Calculated properties

Within LDA, orthorhombic Hf₄Zr₂AlAs₂ in Amm2, orthorhombic (remark: doubtful: it includes the strain energy of another functional's geometry) is found to have a ΔHf of -0.66 eV per atom. Mg2Zn4Se3Te3 in Cm was studied in r²SCAN, where its a equals 15.73 angstrom, its unit-cell parameter b equals 4.232 angstrom and its unit cell dimension c equals 10.11 angstrom. The neutral Ga_P defect (site 6 of 6) in triclinic Ga₂Al₂P₃As in P1, triclinic (relative to the pure elements, supercell of 32 atoms) was studied in PBEsol+D3(BJ) (remark: doubtful: it includes the strain energy of another functional's geometry), where its E_form equals 3.48 eV. The Ga_Hg defect in orthorhombic Cd₂Hg₂ZnS₅ in F222, orthorhombic (substituted fraction x = 1/6) was studied in MACE-MPA-0+D3(BJ) (machine-learned potential), where its energy of substitution equals -1.00 eV. hexagonal TaRh₃ in P6₃/mmc, hexagonal was studied in r²SCAN, where its computed band gap equals 0.00 eV. A 2D sheet of monoclinic Zr₂TiTe₆ in C2/m, monoclinic (layer number N = 1) was studied in HSE06+D3(BJ), where its average DOS within approximately ±0.2 eV of the Fermi level equals 0.229 states/eV per atom. Ta5Sn in Cmmm was studied in rev-vdW-DF2 (remark: doubtful: it includes the strain energy of another functional's geometry), where its ΔHf equals -0.02 eV per atom. Within HSE06, a (100) film of BaZnTiSe4 (about 12 Å thick (on the ordered crystal's own axes), with S for the outermost Se) is found to have a computed Eg^dir of 2.980 eV. Within PBEsol, orthorhombic BaGe₂ in Cmmm, orthorhombic (remark: doubtful: the k-mesh, or the interpolation on it, may be too coarse) is found to have an a of 4.543 angstrom and a unit-cell parameter b of 7.577 angstrom. Within r²SCAN, the (11-20) surface of trigonal LaAlWO₆ in P312, trigonal (10.1-Å-thick slab) is found to have a specific surface energy of 1.14 J m⁻². The (001) surface of monoclinic LiAlSi₂O₆ in C2/c, monoclinic (4.9-Å-thick slab) was studied in HISS, where its computed band gap equals 5.50 eV. Within LDA, the (001) surface of Mn4GeS8 in F-43m (9.3 Å film) is found to have a magnetic moment of 1.15 μB per atom. The Hf_Ti defect (site 2 of 2) in Th2S3-type Ti₂O₃ in Pnma, orthorhombic (4.17% Hf doping) was studied in HSE06, where its a equals 7.801 angstrom, its unit-cell parameter b equals 2.834 angstrom, its unit cell dimension c equals 8.124 angstrom, its mean distance between the dopant and its 7 nearest neighbours equals 2.126 angstrom and its change in cell volume per atom equals 1.049 %. The neutral Mn_Al defect in rhombohedral MnRuFeAl in R3m, rhombohedral (32 atoms per supercell) was studied in PBEsol, where its average outward displacement of the defect's nearest neighbors equals -0.023 angstrom and its maximum atomic displacement in the host lattice equals 0.057 angstrom. Within HSE06, the neutral V_Au defect (next to 8 Ag and 4 Au) in orthorhombic Au₅Ag₄In₂ in Pbam, orthorhombic (44 atoms per supercell) is found to have an average DOS within approximately ±0.4 eV of the Fermi level of 0.244 states/eV per atom. The In_Si defect (4-fold site) in orthorhombic Ca₂Rh₄AlSi₃ in C222, orthorhombic (substituted fraction x = 1/9) was studied in optB88-vdW (remark: doubtful: it includes the strain energy of another functional's geometry), where its energy of substitution equals 0.69 eV. Within r2SCAN+rVV10, the (0001) surface of trigonal Mg₆Ir₂Ag in P-3m1, trigonal (8.5-Å-thick slab) (remark: doubtful: it includes the strain energy of another functional's geometry) is found to have a specific surface energy of 1.25 J m⁻². Within revTPSS, trigonal ScHf₂B₆ in P-31m, trigonal is found to have an average DOS within approximately ±0.4 eV of the Fermi level of 0.169 states/eV per atom. The Co_Ir defect in tetragonal ZrIrRhIn in I-4m2, tetragonal (substituted fraction x = 1/8) was studied in PBEsol, where its energy of substitution equals 0.90 eV. Within HSEsol, the (100) surface of orthorhombic SnPtO₄ in Cmmm, orthorhombic (13.1-Å-thick slab) is found to have an electron affinity χ of 6.82 eV. LiCuIn2S4 in I-4 was studied in PBEsol, where its computed largest eigenvalue gap in the neighborhood of the Fermi level equals 0.796 eV and its computed electronic gap between occupied and empty levels equals 0.796 eV. The (010) surface of monoclinic LaAuS₂ in C2/m, monoclinic (6.9-Å-thick slab) was studied in PBEsol+D3(BJ), where its ionisation energy equals 4.57 eV. The neutral Ge_Sn defect (site 3 of 3) in monoclinic SnGeTe₂ in C2, monoclinic (relative to the pure elements, supercell of 36 atoms) was studied in PBEsol, where its E_form equals 0.43 eV. The neutral V_Ti defect in hexagonal TiPtAl in P6₃/mmc, hexagonal (36 atoms per supercell) was studied in HSEsol, where its average DOS within approximately ±0.4 eV of the Fermi level equals 0.508 states/eV per atom. Within r²SCAN, the (001) surface of Au2Ag3 in C2/m (9.1 Å film) is found to have a specific surface energy of 1.12 J m⁻². Within PBEsol, monoclinic Hf₃Ti₂TaN₆ in C2/m, monoclinic is found to have a cell volume per atom of 10.6 A^3/atom. monoclinic InGaCuO₄ in Cm, monoclinic was studied in r²SCAN, where its theoretical density equals 6.380 g/cm3, its average distance from each atom to its closest neighbor equals 1.965 angstrom and its mean interatomic distance between copper and its 4 nearest neighbouring atoms equals 1.975 angstrom. Within r²SCAN, Ta substituting for Cu in delafossite ScCuO2 in R-3m (1 in 7) (remark: doubtful) is found to have a largest on-site spin moment of 0.546 Bohr magnetons. Within PBEsol, a neutral Cu vacancy in Pd3CuZn2 in P4/mmm (24-atom cell, from the pure elements) is found to have an E_form of 1.05 eV. Within HSE06, the S_Se defect in orthorhombic Ca₄SeTe₃ in Cmmm, orthorhombic (substituted fraction x = 1/4) is found to have an energy of substitution of 0.02 eV. Ga substituting for Ge (site 4 of 4) in Sn5Ge7 in P-4m2 (1 in 14) was studied in PBEsol, where its energy of substitution equals -0.01 eV. ScZrCo2 in Fm-3m was studied in SevenNet-0 (machine-learned potential), where its cell volume per atom equals 15.9 A^3/atom.